DFT results

PET-OMAD-S (machine-learned potential) gives In4 S3 Si1 in P2/c, No. 13 an average volume per atom of 21.5 Å^3/atom.

vdW-DF-cx gives Sc2Re2BC2 in P1 a mean density of states in a window of roughly ±0.4 eV centred on EF of 0.400 states/eV per atom.